HfVO4 (space group C2/m), (001) surface, ending in O over O and HfV by r²SCAN+U => atom-projected moment m of the V atoms closest to the surface 0.71 Bohr magnetons